otherwise H-saturated Si(001)(2×1) containing rebonded SB steps, reaction SiH3CH3(g) → SiH2CH3* + H* (dissociative adsorption) at two neighbouring rebonded atoms at a step's foot (bare Si and bare Si), 4.73 nm² cell
functional: transition-state theory on HSE06-D3(BJ)//r2SCAN+rVV10
remark: r2SCAN+rVV10 missed its lab check on barriers; the saddle may be that of another motion
log10 of the rate constant of crossing the barrier in s⁻¹ (from the adsorbed state, 800 °C): 11.7
log10 of the rate constant of crossing the barrier in s⁻¹ (from the adsorbed state, 1000 °C): 11.8

H-covered Si(001)-2×1, reaction Ge2H6(g) + H* → GeH3* + GeH4(g) (exchange with a surface group; the molecule's Ge atom gives one of its own H atoms to the leaving group, and takes the surface's) at a surface Ge atom next to Si, 2.36 nm² cell
functional: transition-state theory on rev-vdW-DF2//r2SCAN+rVV10
remark: not checked against measurements
log10 of the rate constant of crossing the barrier in s⁻¹ (from the adsorbed state, 800 °C): 7.4